chlorine-passivated (2×1) reconstruction of the silicon (001) surface, outside the reaction site, reaction C2H4(g) → C2H4* (addition to dangling bonds; one C atom bonds to each site) at the two atoms of one dimer (bare Ge and bare Ge), lateral cell area of 2.36 nm² by ωB97M-V//r2SCAN+rVV10 (remark: not checked against measurements) → adsorption energy before reaction (negative if bound) -1.05 eV, energy of the product relative to the separated reactants -1.76 eV
orthorhombic lead zirconium oxide (PbZrO₃) (space group Pbam), magnesium on the lead site (Mg_Pb), 4g Wyckoff position, first shell of 4 oxygen atoms at an average distance of 2.50 Å, atoms exchanged with pure elemental reservoirs by DFT-HSE06 (remark: not checked against measurements) → midgap formation energy -2.18 eV, defect charge state q (EF at midgap) 0.00 e, defect formation energy ΔHD,q (q = +2, EF = EV) -3.08 eV, defect formation energy ΔHD,q (q = 0, EF = EV) -2.18 eV, defect formation energy ΔHD,q (q = -2, EF = EV) 4.87 eV
W/h-BN free-standing monolayer with a pentagon-heptagon grain boundary, tilt angle 21.8°, homoelemental N-N bonds (one W atom) by HSE06+rVV10 on r2SCAN+rVV10 geometries (remark: the same calculation in r2SCAN+rVV10 missed its lab check) → binding energy at the global-minimum site with respect to the free atom, positive if bound 2.63 eV, energy of the most strongly bound site measured from the adatom state on the pristine sheet -2.31 eV
an isolated pair of neutral O and Fe atoms, lowest electronic state found, head-on collision, by centre-of-mass energy by scalar-relativistic ωB97M-V (remark: not checked against measurements) → r_min at 1000 eV 0.3757 angstrom, r_min at 3000 eV 0.2335 angstrom
gas-phase dissociation HfCp2H2⁺ (rearranged) → HfCp2H + H⁺ by ωB97M-V//ωB97X-D3(BJ) (remark: not checked against measurements) → reaction energy for dissociation at 0 K 9.74 eV
thermal ALD of Rh on Rh(211) from Rh(C2H4)2Cp, then HCOOH, doses: 10 Pa for 2 s then 100 Pa for 10 s, with 5 s purges by a mean-field microkinetic model on rev-vdW-DF2 (worse than guessing on published processes) (remark: this model missed its lab check; every site acts as a step edge in the model; the precursor already loosens a ligand as it lands; the model has no sink for the precursor's carbon, so any that stays limits growth; no sign that the precursor is stable; rests on which adsorbates are assumed to crowd each other; the precursor may go on decomposing, so the real window may end far lower; the film may be impure) → upper bound of the ALD temperature window, 50–400 °C scan 400 °C
gaseous HfCp2(NH2)2⁻, doublet, anion of: diamidobis(cyclopentadienyl)hafnium by ωB97X-D3(BJ) (remark: more diffuse functions might bind the anion more; the ion is at best metastable) → Hirshfeld charge q(Hf) 0.48 e, Hirshfeld (stockholder) charge per cyclopentadienyl fragment -0.41 e, net Hirshfeld charge per NH₂ group -0.33 e, Hirshfeld atomic spin population of hafnium 0.51, Hirshfeld spin population on each cyclopentadienyl ligand 0.20, Hirshfeld α − β electron population on each amido ligand 0.04
gas-phase dissociative ionization e⁻ + Hf(OMe)4(CO) → Hf(OMe)4 + CO⁺ + 2 e⁻ by ωB97M-V//ωB97X-D3(BJ) (remark: not checked against measurements) → thermodynamic energy threshold E_thr at 0 K 14.31 eV
gas-phase reaction MoOBr4 → MoBr4 + O by a collision-limit estimate on r2SCAN-D4//PBE0-D3(BJ) with Lindemann falloff (remark: not checked against measurements) → common logarithm of an upper bound to k in s⁻¹ at 300 °C, N₂ bath gas at 100 Pa -26.1
gaseous Ta(NtBu)Cl3, name: (tert-butylimido)trichlorotantalum by r2SCAN-D4//ωB97X-D3(BJ) (remark: not checked against measurements) → first vertical ionization energy 9.22 eV, adiabatic ionization potential 8.77 eV, vertical electron affinity 0.66 eV, adiabatic electron affinity Eea 1.06 eV, anion vertical electron detachment energy (VEDE) 1.65 eV
zirconium–osmium neutral-atom pair in isolation, lowest-energy electronic state found by scalar-relativistic r2SCAN → highest occupied molecular orbital energy at a separation of 1.4 Å -3.51 eV, highest occupied molecular orbital energy at a separation of 1.5 Å -3.67 eV, highest occupied molecular orbital energy at a separation of 1.6 Å -3.89 eV, highest occupied molecular orbital energy at a separation of 1.8 Å -4.39 eV, highest occupied molecular orbital energy at a separation of 2 Å -4.01 eV
aqueous protolytic equilibrium [Ni(OH)(H₂O)₅]²⁺ ⇄ [Ni(OH)₂(H₂O)₄]⁺ + H⁺ by PBE0-D3(BJ)/SMD//B3LYP-D4 with 12 explicit outer waters (remark: the same calculation in ωB97M-V/SMD missed its lab check; the method's mean absolute error on like measurements is 2.2 log units; a ligand is largely a radical, so the oxidation state is only formal) → pK_a at 25 °C 3.0